Relaxed structures from a DFT study of [CH3][N]1[SiH]2[N]([CH3])[C]12[CH3] adsorbed on Ni/Si-terminated NiSi(010) (axes b < a < c)

They can include metastable forms and reference structures, such as a clean host or a free molecule. Learned potentials proposed many of the starting structures, and made any amorphous part.

A slab (C4H10N2Ni40Si41), relaxed in rev-vdW-DF2 with the first 32 atoms held:
97
Lattice="11.2008 0 0 -5.6004 10.3126 0 0 0 25" pbc="T T F"
Ni 1.742 0.04 6
Ni 7.342 0.04 6
Si -0.473 0.931 6
Si 5.128 0.931 6
Ni 1.058 2.618 6
Ni 6.659 2.618 6
Si 3.273 3.509 6
Si 8.873 3.509 6
Ni 1.742 5.196 6
Ni 7.343 5.196 6
Si -0.473 6.087 6
Si 5.128 6.087 6
Ni 1.058 7.774 6
Ni 6.659 7.774 6
Si -2.328 8.666 6
Si 3.273 8.666 6
Si 2.328 1.647 7.682
Si 7.928 1.647 7.682
Ni -1.058 2.538 7.682
Ni 4.542 2.538 7.682
Si 0.473 4.225 7.682
Si 6.073 4.225 7.682
Ni -1.742 5.117 7.682
Ni 3.858 5.117 7.682
Si -3.273 6.803 7.682
Si 2.328 6.803 7.682
Ni -1.058 7.695 7.682
Ni 4.542 7.695 7.682
Si 0.473 9.382 7.682
Si 6.073 9.382 7.682
Ni -1.742 10.273 7.682
Ni 3.858 10.273 7.682
Si 5.159 0.951 9.319
Ni 6.67 2.643 9.333
Si 3.266 3.526 9.333
Si -0.45 6.096 9.34
Si -2.356 8.658 9.336
Ni 1.713 0.047 9.389
Ni 7.363 0.045 9.372
Si -0.479 0.945 9.355
Ni 1.043 2.633 9.364
Si 8.89 3.507 9.371
Ni 1.748 5.212 9.355
Ni 7.355 5.2 9.351
Si 5.138 6.102 9.355
Ni 1.074 7.787 9.379
Ni 6.649 7.783 9.364
Si 3.283 8.657 9.37
Ni -1.76 10.284 10.925
Si 2.367 1.693 11.003
Si 7.938 1.669 11.019
Ni 4.546 2.559 10.997
Si 0.464 4.216 11.038
Si 6.1 4.198 11.046
Ni -1.711 5.122 11.012
Ni 3.886 5.112 11.007
Si -3.246 6.787 11.03
Ni -1.069 7.688 11.012
Si 0.402 9.394 10.999
Ni 3.866 10.277 11.048
Ni -1.08 2.523 11.108
Si 2.363 6.803 11.067
Ni 4.512 7.695 11.095
Si 6.029 9.361 11.059
Ni 1.78 0.096 12.481
Ni 1.082 7.85 12.547
Ni 7.236 0.129 12.559
Si 5.104 0.921 12.611
Ni 6.689 2.616 12.62
Ni 1.093 2.651 12.566
Ni 1.752 5.214 12.568
Ni 7.357 5.222 12.584
Si 5.238 6.041 12.621
Ni 6.697 7.795 12.558
Si -2.382 8.671 12.64
Si -0.369 0.896 12.686
Si 3.229 3.485 12.69
Si 8.834 3.543 12.707
Si -0.365 6.089 12.654
Si 3.214 8.777 12.775
N 10 0.493 14.34
Si 8.102 0.796 14.49
C 3.987 9.316 14.586
H 5.977 8.453 14.655
H 1.506 8.02 14.993
C 5.04 8.459 15.244
H -0.359 2.161 15.328
H 4.691 7.417 15.306
N 2.838 9.628 15.435
H 0.609 0.668 15.47
C -0.414 1.072 15.471
H 7.87 1.898 15.481
C 1.957 8.567 15.858
H 5.269 8.812 16.263
H 10.287 0.851 16.423
H 2.494 7.829 16.475
H 1.137 8.99 16.455

A slab (C4H10N2Ni40Si41), relaxed in rev-vdW-DF2 with the first 32 atoms held:
97
Lattice="11.2008 0 0 -5.6004 10.3126 0 0 0 25" pbc="T T F"
Ni 1.742 0.04 6
Ni 7.342 0.04 6
Si -0.473 0.931 6
Si 5.128 0.931 6
Ni 1.058 2.618 6
Ni 6.659 2.618 6
Si 3.273 3.509 6
Si 8.873 3.509 6
Ni 1.742 5.196 6
Ni 7.343 5.196 6
Si -0.473 6.087 6
Si 5.128 6.087 6
Ni 1.058 7.774 6
Ni 6.659 7.774 6
Si -2.328 8.666 6
Si 3.273 8.666 6
Si 2.328 1.647 7.682
Si 7.928 1.647 7.682
Ni -1.058 2.538 7.682
Ni 4.542 2.538 7.682
Si 0.473 4.225 7.682
Si 6.073 4.225 7.682
Ni -1.742 5.117 7.682
Ni 3.858 5.117 7.682
Si -3.273 6.803 7.682
Si 2.328 6.803 7.682
Ni -1.058 7.695 7.682
Ni 4.542 7.695 7.682
Si 0.473 9.382 7.682
Si 6.073 9.382 7.682
Ni -1.742 10.273 7.682
Ni 3.858 10.273 7.682
Ni 7.362 0.037 9.348
Si -0.453 0.924 9.343
Si 8.835 3.495 9.323
Si -0.426 6.112 9.301
Ni 1.082 7.8 9.341
Si -2.344 8.691 9.322
Ni 1.741 0.052 9.358
Si 5.135 0.951 9.359
Ni 1.078 2.627 9.387
Ni 6.645 2.63 9.376
Si 3.292 3.512 9.376
Ni 1.772 5.204 9.371
Ni 7.311 5.205 9.368
Si 5.106 6.105 9.373
Ni 6.635 7.789 9.358
Si 3.305 8.651 9.389
Ni -1.753 5.126 10.871
Si 7.965 1.619 11.02
Ni -1.063 2.518 10.983
Si 0.386 4.25 10.98
Si -3.234 6.85 10.981
Ni -1.062 7.724 10.953
Si 0.483 9.378 11.033
Ni -1.712 10.278 11.016
Ni 3.892 10.259 11.036
Si 2.352 1.626 11.062
Ni 4.508 2.566 11.115
Si 6.055 4.234 11.069
Ni 3.875 5.136 11.096
Si 2.31 6.806 11.054
Si 6.067 9.341 11.06
Ni 4.514 7.655 11.165
Ni 6.713 2.644 12.537
Ni 1.05 2.693 12.516
Ni 7.471 5.25 12.474
Ni 1.76 0.04 12.573
Ni 7.34 0.08 12.588
Si 5.236 0.915 12.638
Si 8.851 3.479 12.627
Ni 1.564 5.276 12.595
Si -0.579 6.087 12.61
Ni 0.989 7.785 12.598
Ni 6.724 7.777 12.584
Si -0.358 0.925 12.654
Si 3.146 3.636 12.698
Si -2.345 8.62 12.692
Si 3.127 8.661 12.662
Si 5.297 5.988 12.782
N 3.753 4.064 14.439
C 4.696 5.285 14.594
Si 2.305 5.306 14.667
H 6.543 4.215 15.001
H 4.634 8.07 15.027
N 3.726 6.156 15.244
H 3.092 2.259 15.275
H 4.867 2.443 15.264
C 3.916 2.974 15.423
C 5.929 5.016 15.442
H 6.557 5.92 15.467
H 1.454 4.907 15.839
C 4.08 7.454 15.763
H 3.166 8 16.034
H 3.869 3.367 16.449
H 5.655 4.752 16.476
H 4.709 7.363 16.666

A slab (C4H10N2Ni40Si41), relaxed in rev-vdW-DF2 with the first 32 atoms held:
97
Lattice="11.2008 0 0 -5.6004 10.3126 0 0 0 25" pbc="T T F"
Ni 1.742 0.04 6
Ni 7.342 0.04 6
Si -0.473 0.931 6
Si 5.128 0.931 6
Ni 1.058 2.618 6
Ni 6.659 2.618 6
Si 3.273 3.509 6
Si 8.873 3.509 6
Ni 1.742 5.196 6
Ni 7.343 5.196 6
Si -0.473 6.087 6
Si 5.128 6.087 6
Ni 1.058 7.774 6
Ni 6.659 7.774 6
Si -2.328 8.666 6
Si 3.273 8.666 6
Si 2.328 1.647 7.682
Si 7.928 1.647 7.682
Ni -1.058 2.538 7.682
Ni 4.542 2.538 7.682
Si 0.473 4.225 7.682
Si 6.073 4.225 7.682
Ni -1.742 5.117 7.682
Ni 3.858 5.117 7.682
Si -3.273 6.803 7.682
Si 2.328 6.803 7.682
Ni -1.058 7.695 7.682
Ni 4.542 7.695 7.682
Si 0.473 9.382 7.682
Si 6.073 9.382 7.682
Ni -1.742 10.273 7.682
Ni 3.858 10.273 7.682
Ni 1.76 0.045 9.346
Si -0.451 0.939 9.336
Si 5.142 0.946 9.345
Si 3.259 3.512 9.349
Si 8.858 3.507 9.337
Ni 7.349 5.205 9.341
Si -0.472 6.1 9.345
Si 5.164 6.091 9.334
Si 3.26 8.679 9.33
Ni 7.341 0.051 9.352
Ni 1.056 2.635 9.364
Ni 6.663 2.641 9.378
Ni 1.729 5.207 9.388
Ni 1.048 7.787 9.362
Ni 6.673 7.787 9.365
Si -2.322 8.65 9.369
Si 2.35 1.644 11.031
Si 7.95 1.634 11.037
Ni -1.075 2.534 11.007
Ni 4.536 2.554 11.027
Ni -1.756 5.1 10.982
Ni 3.89 5.129 10.982
Si 2.373 6.83 11.013
Ni 4.54 7.714 10.982
Si 0.452 9.36 11.038
Si 6.068 9.398 11.02
Ni -1.724 10.28 11.007
Ni 3.885 10.275 11
Si 0.419 4.237 11.063
Si 6.093 4.255 11.08
Si -3.295 6.753 11.078
Ni -1.089 7.669 11.083
Ni 6.661 2.634 12.549
Ni 1.781 5.25 12.512
Ni 7.354 0.049 12.56
Ni 1.733 0.089 12.578
Ni 1.065 2.651 12.555
Si 3.191 3.5 12.644
Ni 1.104 7.811 12.568
Ni 6.617 7.837 12.565
Si -2.435 8.676 12.635
Si -0.4 0.914 12.656
Si 5.215 0.896 12.652
Si 8.808 3.419 12.694
Si -0.365 6.062 12.707
Si 5.143 6.101 12.651
Si 3.244 8.642 12.687
Ni 7.308 5.232 12.761
Si -1.9 5.198 14.291
H 7.789 5.752 14.265
H 9.313 2.248 15.384
H -0.247 8.039 15.4
N -1.625 4.25 15.834
N -1.486 6.391 15.807
H -1.933 8.433 15.806
C -1.098 7.758 16.047
C -1.545 2.864 16.228
H -0.512 2.559 16.468
C -1.268 5.329 16.562
H 9.005 2.65 17.093
H -0.805 7.922 17.096
H 0.321 4.81 17.878
C -0.685 5.258 17.93
H -0.602 6.249 18.389
H -1.298 4.612 18.573

A slab (C4H10N2Ni40Si41), relaxed in rev-vdW-DF2 with the first 32 atoms held:
97
Lattice="11.2008 0 0 -5.6004 10.3126 0 0 0 25" pbc="T T F"
Ni 1.742 0.04 6
Ni 7.342 0.04 6
Si -0.473 0.931 6
Si 5.128 0.931 6
Ni 1.058 2.618 6
Ni 6.659 2.618 6
Si 3.273 3.509 6
Si 8.873 3.509 6
Ni 1.742 5.196 6
Ni 7.343 5.196 6
Si -0.473 6.087 6
Si 5.128 6.087 6
Ni 1.058 7.774 6
Ni 6.659 7.774 6
Si -2.328 8.666 6
Si 3.273 8.666 6
Si 2.328 1.647 7.682
Si 7.928 1.647 7.682
Ni -1.058 2.538 7.682
Ni 4.542 2.538 7.682
Si 0.473 4.225 7.682
Si 6.073 4.225 7.682
Ni -1.742 5.117 7.682
Ni 3.858 5.117 7.682
Si -3.273 6.803 7.682
Si 2.328 6.803 7.682
Ni -1.058 7.695 7.682
Ni 4.542 7.695 7.682
Si 0.473 9.382 7.682
Si 6.073 9.382 7.682
Ni -1.742 10.273 7.682
Ni 3.858 10.273 7.682
Si -0.444 0.946 9.329
Si 3.232 3.498 9.332
Si 5.171 6.091 9.311
Ni 6.677 7.783 9.342
Si 3.243 8.676 9.316
Ni 1.757 0.059 9.372
Ni 7.338 0.06 9.351
Si 5.127 0.94 9.358
Ni 1.051 2.636 9.357
Ni 6.666 2.633 9.387
Si 8.884 3.524 9.359
Ni 1.721 5.203 9.373
Ni 7.369 5.202 9.361
Si -0.496 6.077 9.375
Ni 1.028 7.782 9.351
Si -2.319 8.663 9.371
Ni 3.87 5.126 10.924
Si 7.976 1.649 11.045
Ni -1.066 2.534 11.027
Ni 4.495 2.545 11.004
Si 6.03 4.249 11.015
Si 2.369 6.839 10.98
Ni 4.535 7.697 10.951
Si 6.089 9.335 11.005
Si 0.434 9.382 11.014
Ni 3.886 10.267 10.961
Si 2.283 1.698 11.125
Si 0.476 4.206 11.086
Ni -1.709 5.089 11.13
Si -3.273 6.758 11.068
Ni -1.091 7.684 11.086
Ni -1.748 10.289 11.052
Ni 7.355 0.054 12.528
Si -0.323 0.874 12.518
Ni 6.635 2.661 12.489
Ni 1.843 5.279 12.507
Ni 1.14 7.854 12.529
Ni 1.747 0.03 12.566
Si 5.222 0.919 12.648
Ni 7.255 5.208 12.615
Ni 6.615 7.769 12.571
Si 3.236 3.524 12.669
Si 8.791 3.472 12.74
Si -0.323 6.138 12.677
Si 5.098 6.059 12.658
Si -2.434 8.609 12.702
Si 3.278 8.656 12.665
Ni 1.009 2.725 12.788
N -0.054 3.309 14.497
H 7.768 5.531 14.491
C -1.596 3.256 14.583
Si -0.237 5.118 14.748
H 9.32 1.102 14.764
H 7.924 2.075 15.238
C 9.024 2.034 15.274
N -1.767 4.497 15.368
C 8.156 5.125 15.487
H 0.54 1.557 15.566
H 1.684 2.919 15.62
C 0.618 2.651 15.651
H 0.669 5.694 15.79
H 7.384 4.436 15.861
H -2.982 5.997 16.154
H 9.341 1.985 16.327
H 0.194 2.976 16.617

A slab (C4H10N2Ni40Si41), relaxed in rev-vdW-DF2 with the first 32 atoms held:
97
Lattice="11.2008 0 0 -5.6004 10.3126 0 0 0 25" pbc="T T F"
Ni 1.742 0.04 6
Ni 7.342 0.04 6
Si -0.473 0.931 6
Si 5.128 0.931 6
Ni 1.058 2.618 6
Ni 6.659 2.618 6
Si 3.273 3.509 6
Si 8.873 3.509 6
Ni 1.742 5.196 6
Ni 7.343 5.196 6
Si -0.473 6.087 6
Si 5.128 6.087 6
Ni 1.058 7.774 6
Ni 6.659 7.774 6
Si -2.328 8.666 6
Si 3.273 8.666 6
Si 2.328 1.647 7.682
Si 7.928 1.647 7.682
Ni -1.058 2.538 7.682
Ni 4.542 2.538 7.682
Si 0.473 4.225 7.682
Si 6.073 4.225 7.682
Ni -1.742 5.117 7.682
Ni 3.858 5.117 7.682
Si -3.273 6.803 7.682
Si 2.328 6.803 7.682
Ni -1.058 7.695 7.682
Ni 4.542 7.695 7.682
Si 0.473 9.382 7.682
Si 6.073 9.382 7.682
Ni -1.742 10.273 7.682
Ni 3.858 10.273 7.682
Ni 7.363 0.044 9.335
Si -0.475 0.941 9.348
Si 5.177 0.937 9.306
Si 3.255 3.538 9.319
Si -2.354 8.649 9.339
Ni 1.718 0.045 9.38
Ni 1.037 2.636 9.357
Ni 6.677 2.639 9.359
Si 8.883 3.509 9.366
Ni 1.743 5.213 9.351
Ni 7.359 5.2 9.365
Si -0.467 6.099 9.358
Si 5.14 6.096 9.355
Ni 1.073 7.792 9.412
Ni 6.652 7.782 9.357
Si 3.279 8.658 9.362
Ni 4.555 2.559 10.928
Ni -1.751 10.283 10.907
Si 2.384 1.691 10.974
Si 0.456 4.214 11.031
Ni 3.908 5.107 11.031
Si -3.246 6.788 11.036
Si 2.381 6.774 11.046
Ni -1.067 7.704 11.036
Si 0.419 9.46 11.029
Ni 3.858 10.275 11.027
Si 7.907 1.608 11.053
Ni -1.101 2.527 11.075
Si 6.103 4.208 11.062
Ni -1.707 5.115 11.05
Ni 4.525 7.694 11.078
Si 6.047 9.358 11.061
Ni 1.796 0.106 12.486
Ni 1.115 2.65 12.526
Ni 1.091 7.855 12.475
Si -0.359 0.921 12.619
Ni 6.651 2.585 12.644
Ni 1.776 5.189 12.558
Ni 7.368 5.209 12.582
Si -0.326 6.091 12.647
Ni 6.691 7.797 12.569
Ni 7.125 0.118 12.732
Si 4.955 0.994 12.673
Si 3.267 3.434 12.693
Si 5.245 6.057 12.672
Si -2.395 8.666 12.658
Si 3.206 8.79 12.7
Si 8.874 3.529 12.781
N 9.932 0.675 14.253
Si 8.228 1.688 14.278
C 3.593 9.65 14.452
N 2.235 10.233 14.646
H -0.074 2.14 15.179
H 5.162 8.481 15.329
H 1.026 8.612 15.291
C -0.404 1.109 15.386
H 0.487 0.468 15.457
H 8.05 2.32 15.633
H 3.533 7.862 15.629
C 4.131 8.783 15.566
C 1.287 9.645 15.583
H 0.363 10.239 15.564
H 10.241 1.099 16.333
H 4.12 9.271 16.554
H 1.687 9.644 16.612
